Calculated properties

Task: estimate the DFT-r2SCAN result for Ni₅₉Al₂₂Nb₁₂W₇ metallic glass (remark: a learned potential made the glass; some cells are partly ordered).
Answer: harmonic heat capacity (500 K) 0.373 J/(g K) and harmonic heat capacity (600 K) 0.377 J/(g K)

Q: What does r2SCAN+rVV10 give for amorphous 65.3Al₂O₃·34.7TiO₂ (remark: a learned potential made the glass)?
A: The harmonic heat capacity (500 K) is 0.958 J/(g K) and the harmonic heat capacity (600 K) is 1.01 J/(g K).

Task: estimate the DFT-r2SCAN result for Fe₈₁Ni₇B₁₂ metallic glass (remark: a learned potential made the glass).
Answer: harmonic heat capacity (500 K) 0.470 J/(g K) and harmonic heat capacity (600 K) 0.477 J/(g K)

Task: estimate the r2SCAN+rVV10 result for a-As₂₅Te₁₅Se₆₀ (remark: a learned potential made the glass).
Answer: harmonic heat capacity (100 K) 0.215 J/(g K), harmonic heat capacity (150 K) 0.250 J/(g K), harmonic heat capacity (200 K) 0.267 J/(g K), harmonic heat capacity (250 K) 0.275 J/(g K), harmonic heat capacity (300 K) 0.280 J/(g K) and harmonic heat capacity (400 K) 0.285 J/(g K)

Task: estimate the r2SCAN+rVV10 result for amorphous Ge35Sb35Se30 (remark: a learned potential made the glass).
Answer: harmonic heat capacity (500 K) 0.268 J/(g K) and harmonic heat capacity (600 K) 0.269 J/(g K)

Task: estimate the r2SCAN+rVV10 result for amorphous 68B₂O₃·17Y₂O₃·15P₂O₅ (remark: a learned potential made the glass).
Answer: harmonic heat capacity (500 K) 0.921 J/(g K) and harmonic heat capacity (600 K) 0.990 J/(g K)

Q: What does r2SCAN+rVV10 give for a-Ge₂₄Sb₂₈Te₂₃Se₂₅ (remark: a learned potential made the glass)?
A: The harmonic heat capacity (500 K) is 0.245 J/(g K) and the harmonic heat capacity (600 K) is 0.246 J/(g K).

Task: estimate the r2SCAN+rVV10 result for amorphous 47.3TiO₂·21.2Y₂O₃·31.5ZrO₂ (remark: a learned potential made the glass).
Answer: harmonic heat capacity (100 K) 0.201 J/(g K), harmonic heat capacity (150 K) 0.317 J/(g K), harmonic heat capacity (200 K) 0.406 J/(g K), harmonic heat capacity (250 K) 0.472 J/(g K), harmonic heat capacity (300 K) 0.520 J/(g K) and harmonic heat capacity (400 K) 0.580 J/(g K)

Task: estimate the r2SCAN+rVV10 result for a-Al₀.₅₁Mg₀.₂₉Y₀.₂O₀.₉₃₆N₀.₂₈ (remark: a learned potential made the glass).
Answer: harmonic heat capacity (100 K) 0.221 J/(g K), harmonic heat capacity (150 K) 0.370 J/(g K), harmonic heat capacity (200 K) 0.495 J/(g K), harmonic heat capacity (250 K) 0.593 J/(g K), harmonic heat capacity (300 K) 0.668 J/(g K) and harmonic heat capacity (400 K) 0.768 J/(g K)

Task: estimate the r2SCAN+rVV10 result for amorphous La43Al37Hf20 oxide (remark: a learned potential made the glass).
Answer: harmonic heat capacity (500 K) 0.441 J/(g K) and harmonic heat capacity (600 K) 0.456 J/(g K)

Task: estimate the r2SCAN+rVV10 result for a-Ge₂₈Te₆₂Se₁₀ (remark: a learned potential made the glass).
Answer: harmonic heat capacity (100 K) 0.182 J/(g K), harmonic heat capacity (150 K) 0.205 J/(g K), harmonic heat capacity (200 K) 0.216 J/(g K), harmonic heat capacity (250 K) 0.222 J/(g K), harmonic heat capacity (300 K) 0.225 J/(g K) and harmonic heat capacity (400 K) 0.228 J/(g K)

Q: What does r2SCAN+rVV10 give for a-Si₀.₇₂Y₀.₂₁Al₀.₀₇O₀.₇₄₄N₀.₇₄₄ (remark: a learned potential made the glass)?
A: The harmonic heat capacity (100 K) is 0.194 J/(g K), the harmonic heat capacity (150 K) is 0.322 J/(g K), the harmonic heat capacity (200 K) is 0.432 J/(g K), the harmonic heat capacity (250 K) is 0.526 J/(g K), the harmonic heat capacity (300 K) is 0.602 J/(g K) and the harmonic heat capacity (400 K) is 0.716 J/(g K).